Computed values

We ran DFT (r2SCAN) on a Ga atom (neighbours O at 1.86, 1.87, 1.88 and 1.92 Å; nearest metal Ga at 2.87 Å; 2.36 Å from the defect) at an O vacancy holding two H (charge +1; as one H on metal and a hydroxyl; the missing O was bonded to 3 Ga; nearest metals Ga at 2.0 Å, Ga at 2.2 Å, Ga at 2.6 Å, Ga at 2.7 Å and Ga at 2.9 Å) in amorphous Ga2O3 (remark: not checked against measurements; a learned potential made the glass; this method's Ga and In couplings were 30 to 70% too small in two measured radicals; the isotropic part lacks core polarization; this form is never the stable one in HSE06) and found that its isotropic ⁶⁹Ga hyperfine coupling is 211 MHz, its principal ⁶⁹Ga hyperfine value (smallest in size) is 200 MHz, its principal ⁶⁹Ga hyperfine value (middle in size) is 203 MHz and its principal ⁶⁹Ga hyperfine value (largest in size) is 231 MHz.

We ran HSE06 on r2SCAN geometries on a Ga atom (neighbours O at 1.84, 1.86 and 1.92 Å; nearest metal In at 3.00 Å; 1.65 Å from the defect) with the most spin in its sphere at an O vacancy (charge +1; the missing O was bonded to 1 In, 1 Ga and 1 Zn; nearest metals Ga at 1.6 Å, In at 2.3 Å, Zn at 2.6 Å, Ga at 3.4 Å and Zn at 3.5 Å) in amorphous InGaZnO_x (In/Ga/Zn molar ratio 2/1/1) (remark: not checked against measurements; a learned potential made the glass; this method's Ga and In couplings were 30 to 70% too small in two measured radicals; the isotropic part lacks core polarization; this form is never the stable one in HSE06) and found that its isotropic ⁶⁹Ga hyperfine coupling is 1871 MHz, its principal ⁶⁹Ga hyperfine value (smallest in size) is 1796 MHz, its principal ⁶⁹Ga hyperfine value (middle in size) is 1798 MHz and its principal ⁶⁹Ga hyperfine value (largest in size) is 2020 MHz.